Crystal & Symmetry & Case & Functional & Remark & Result \\
\hline
monoclinic hafnium dioxide & - & H$_{\mathrm{i}}$ defect, chemical potentials referenced to the elemental phases & r2SCAN with HSE06 band edges & a lower state may be missing; not checked against measurements & formation energy for E$_{F}$ in the middle of the band gap 0.32 eV; most stable charge state with the Fermi level at midgap 1 e \\
YAG (yttrium aluminium garnet) & - & Ru$_{\mathrm{Y}}$ defect, chemical potentials referenced to the elemental phases & rev-vdW-DF2 with HSE06 band edges & not checked against measurements & formation energy for E$_{F}$ in the middle of the band gap 9.66 eV; most stable charge state with the Fermi level at midgap 0.00 e \\
zinc-blende gallium monoarsenide & F$\bar{4}$3m & Al$_{\mathrm{Ga}}$ defect, chemical potentials referenced to the elemental phases & rev-vdW-DF2 with HSE06 band edges & not checked against measurements & formation energy for E$_{F}$ in the middle of the band gap -0.34 eV; most stable charge state with the Fermi level at midgap 0.00 e \\
anatase (titanium(IV) oxide) & - & Zn$_{\mathrm{i}}$ defect, chemical potentials referenced to the elemental phases & r2SCAN with HSE06 band edges & a lower state may be missing; not checked against measurements & formation energy for E$_{F}$ in the middle of the band gap -2.06 eV; most stable charge state with the Fermi level at midgap 2 e \\
monoclinic zirconium oxide & P2$_{1}$/c & Ta$_{\mathrm{Zr}}$ defect, chemical potentials referenced to the elemental phases & HSE06 & a lower state may be missing; a hybrid suits this metal reservoir poorly; not checked against measurements & formation energy for E$_{F}$ in the middle of the band gap 1.26 eV; most stable charge state with the Fermi level at midgap 1 e; defect formation energy ΔH$_{D}$,q (q = +1, E$_{F}$ = E$_{V}$) -1.37 eV; defect formation energy ΔH$_{D}$,q (q = 0, E$_{F}$ = E$_{V}$) 3.26 eV; defect formation energy ΔH$_{D}$,q (q = -1, E$_{F}$ = E$_{V}$) 8.28 eV \\
zinc-blende cadmium(II) sulfide & F$\bar{4}$3m & Si$_{\mathrm{S}}$ defect, chemical potentials referenced to the elemental phases & r2SCAN with HSE06 band edges & not checked against measurements & formation energy for E$_{F}$ in the middle of the band gap 4.19 eV; most stable charge state with the Fermi level at midgap 2 e \\
ceria (CeO2) & Fm-3m & interstitial Cr, with the pure elements as reservoirs & rev-vdW-DF2 with HSE06 band edges & a lower state may be missing; not checked against measurements & formation energy for E$_{F}$ in the middle of the band gap 0.01 eV; most stable charge state with the Fermi level at midgap 3 e \\
In3AlAs4 & P-43m & interstitial W, an ordered alloy, with the pure elements as reservoirs & r2SCAN+rVV10 with HSE06 band edges & a lower state may be missing; not checked against measurements & formation energy for E$_{F}$ in the middle of the band gap 4.90 eV; most stable charge state with the Fermi level at midgap 2 e \\
rhombohedral yttrium oxide fluoride & R$\bar{3}$m & Gd$_{\mathrm{Y}}$ defect, chemical potentials referenced to the elemental phases & rev-vdW-DF2 with HSE06 band edges & the guest's 4f shell is frozen; not checked against measurements & formation energy for E$_{F}$ in the middle of the band gap 0.31 eV; most stable charge state with the Fermi level at midgap 0.00 e \\
corundum (aluminium oxide) & - & As$_{\mathrm{O}}$ defect, chemical potentials referenced to the elemental phases & r2SCAN with HSE06 band edges & not checked against measurements & formation energy for E$_{F}$ in the middle of the band gap 12.64 eV; most stable charge state with the Fermi level at midgap 0.00 e \\
wurtzite AlN & P63mc & vanadium (V, which isn't a vacancy) on Al's site, with the pure elements as reservoirs & r2SCAN with HSE06 band edges & not checked against measurements & formation energy for E$_{F}$ in the middle of the band gap 2.07 eV; most stable charge state with the Fermi level at midgap 0.00 e \\
zinc-blende AlP & F-43m & As on Al's site, with the pure elements as reservoirs & rev-vdW-DF2 with HSE06 band edges & not checked against measurements & formation energy for E$_{F}$ in the middle of the band gap 2.62 eV; most stable charge state with the Fermi level at midgap 1 e \\
4H-carborundum & P6$_{3}$mc & In$_{\mathrm{Si}}$ defect, at the 2b position with 4 carbon neighbors averaging 1.89 Å away, atoms exchanged with the elements in their pure form & rev-vdW-DF2 with HSE06 band edges & a lower state may be missing; not checked against measurements & formation energy for E$_{F}$ in the middle of the band gap 3.82 eV; most stable charge state with the Fermi level at midgap -1 e \\
B1 magnesium monoxide & - & F$_{\mathrm{O}}$ defect, chemical potentials referenced to the elemental phases & HSE06 & not checked against measurements & formation energy for E$_{F}$ in the middle of the band gap -0.23 eV; most stable charge state with the Fermi level at midgap 1 e; defect formation energy ΔH$_{D}$,q (q = +1, E$_{F}$ = E$_{V}$) -3.50 eV \\
monoclinic gallia & - & Ar$_{\mathrm{i}}$ defect, chemical potentials referenced to the elemental phases & rev-vdW-DF2 with HSE06 band edges & a lower state may be missing; not checked against measurements & formation energy for E$_{F}$ in the middle of the band gap 6.35 eV; most stable charge state with the Fermi level at midgap 0.00 e \\
diamond-cubic germanium & - & La$_{\mathrm{Ge}}$ defect, chemical potentials referenced to the elemental phases & HSE06 & an unsure finite-size correction; a hybrid suits this metal reservoir poorly; not checked against measurements & formation energy for E$_{F}$ in the middle of the band gap 0.92 eV; most stable charge state with the Fermi level at midgap 1 e; defect formation energy ΔH$_{D}$,q (q = +1, E$_{F}$ = E$_{V}$) 0.54 eV; defect formation energy ΔH$_{D}$,q (q = -1, E$_{F}$ = E$_{V}$) 1.34 eV \\
GeAsSe & Pnna & F on Se's site, with the pure elements as reservoirs & r2SCAN+rVV10 with HSE06 band edges & not checked against measurements & formation energy for E$_{F}$ in the middle of the band gap -1.40 eV; most stable charge state with the Fermi level at midgap 1 e \\
ZnInGaO$_{4}$ (IGZO) & R3m & Co$_{\mathrm{Zn}}$ defect, chemical potentials referenced to the elemental phases & HSE06 & a hybrid suits this metal reservoir poorly; not checked against measurements & formation energy for E$_{F}$ in the middle of the band gap -0.18 eV; most stable charge state with the Fermi level at midgap 1 e; defect formation energy ΔH$_{D}$,q (q = +2, E$_{F}$ = E$_{V}$) -1.84 eV; defect formation energy ΔH$_{D}$,q (q = +1, E$_{F}$ = E$_{V}$) -1.70 eV; defect formation energy ΔH$_{D}$,q (q = 0, E$_{F}$ = E$_{V}$) -0.08 eV \\
tungstenite (tungsten(IV) sulfide) & P6$_{3}$/mmc & C$_{\mathrm{i}}$ defect, chemical potentials referenced to the elemental phases & HSE06 & a lower state may be missing; not checked against measurements & formation energy for E$_{F}$ in the middle of the band gap 3.87 eV; most stable charge state with the Fermi level at midgap -1 e; defect formation energy ΔH$_{D}$,q (q = 0, E$_{F}$ = E$_{V}$) 3.98 eV; defect formation energy ΔH$_{D}$,q (q = -1, E$_{F}$ = E$_{V}$) 4.66 eV; defect formation energy ΔH$_{D}$,q (q = -2, E$_{F}$ = E$_{V}$) 5.90 eV \\
rhombohedral aluminum trifluoride & - & Sn$_{\mathrm{Al}}$ defect, chemical potentials referenced to the elemental phases & rev-vdW-DF2 with HSE06 band edges & not checked against measurements & formation energy for E$_{F}$ in the middle of the band gap 5.96 eV; most stable charge state with the Fermi level at midgap 1 e \\
HfZrO4 & P21 & interstitial Cu, an ordered alloy, with the pure elements as reservoirs & rev-vdW-DF2 with HSE06 band edges & a lower state may be missing; not checked against measurements & formation energy for E$_{F}$ in the middle of the band gap 3.28 eV; most stable charge state with the Fermi level at midgap 1 e \\
2H-molybdenum(IV) sulfide & P6$_{3}$/mmc & Sn$_{\mathrm{S}}$ defect, chemical potentials referenced to the elemental phases & HSE06 & not checked against measurements & formation energy for E$_{F}$ in the middle of the band gap 3.11 eV; most stable charge state with the Fermi level at midgap -1 e; defect formation energy ΔH$_{D}$,q (q = 0, E$_{F}$ = E$_{V}$) 3.20 eV; defect formation energy ΔH$_{D}$,q (q = -1, E$_{F}$ = E$_{V}$) 3.83 eV; defect formation energy ΔH$_{D}$,q (q = -2, E$_{F}$ = E$_{V}$) 4.86 eV \\
cristobalite-like GeSe2 & I-42d & Zn on Ge's site, with the pure elements as reservoirs & rev-vdW-DF2 with HSE06 band edges & not checked against measurements & formation energy for E$_{F}$ in the middle of the band gap 0.54 eV; most stable charge state with the Fermi level at midgap -2 e \\
Ge1 Si3 & P$\bar{4}$m2 & Cr$_{\mathrm{Ge}}$ defect, chemically ordered alloy, elemental reservoirs (Δμ$_{i}$ = 0 for all species) & rev-vdW-DF2 with HSE06 band edges & not checked against measurements & formation energy for E$_{F}$ in the middle of the band gap 2.33 eV; most stable charge state with the Fermi level at midgap 0.00 e \\
wurtzite beryllium monoxide & P6$_{3}$mc & F$_{\mathrm{O}}$ defect, chemical potentials referenced to the elemental phases & rev-vdW-DF2 with HSE06 band edges & not checked against measurements & formation energy for E$_{F}$ in the middle of the band gap 1.68 eV; most stable charge state with the Fermi level at midgap 1 e \\
tetragonal magnesium difluoride & - & As$_{\mathrm{F}}$ defect, chemical potentials referenced to the elemental phases & rev-vdW-DF2 with HSE06 band edges & an unsure finite-size correction; not checked against measurements & formation energy for E$_{F}$ in the middle of the band gap 9.75 eV; most stable charge state with the Fermi level at midgap 2 e \\
zinc-blende boron monophosphide & - & N$_{\mathrm{i}}$ defect, chemical potentials referenced to the elemental phases & r2SCAN with HSE06 band edges & a lower state may be missing; not checked against measurements & formation energy for E$_{F}$ in the middle of the band gap 3.65 eV; most stable charge state with the Fermi level at midgap 1 e \\
Al3 N4 Y1 & Cm & W$_{\mathrm{Y}}$ defect, chemically ordered alloy, elemental reservoirs (Δμ$_{i}$ = 0 for all species) & r2SCAN with HSE06 band edges & not checked against measurements & formation energy for E$_{F}$ in the middle of the band gap 2.06 eV; most stable charge state with the Fermi level at midgap 2 e \\
tetragonal barium titanium oxide & - & As$_{\mathrm{O}}$ defect, at the 1b position with 2 titanium neighbors averaging 2.05 Å away, atoms exchanged with the elements in their pure form & r2SCAN with HSE06 band edges & the perfect host is probably unstable at 0 K; not checked against measurements & formation energy for E$_{F}$ in the middle of the band gap 6.38 eV; most stable charge state with the Fermi level at midgap 3 e \\
cubic strontium titanium oxide & - & Si$_{\mathrm{i}}$ defect, chemical potentials referenced to the elemental phases & r2SCAN with HSE06 band edges & a lower state may be missing; not checked against measurements & formation energy for E$_{F}$ in the middle of the band gap -1.79 eV; most stable charge state with the Fermi level at midgap 4 e \\
diamond (carbon) & - & Ca$_{\mathrm{C}}$ defect, chemical potentials referenced to the elemental phases & r2SCAN with HSE06 band edges & not converged with the cell's size; not checked against measurements & formation energy for E$_{F}$ in the middle of the band gap 16.01 eV; most stable charge state with the Fermi level at midgap -1 e \\
zinc-blende gallium(III) antimonide & - & In$_{\mathrm{Ga}}$ defect, chemical potentials referenced to the elemental phases & HSE06 & an unsure finite-size correction; not checked against measurements & formation energy for E$_{F}$ in the middle of the band gap 0.26 eV; most stable charge state with the Fermi level at midgap 0.00 e; defect formation energy ΔH$_{D}$,q (q = 0, E$_{F}$ = E$_{V}$) 0.26 eV \\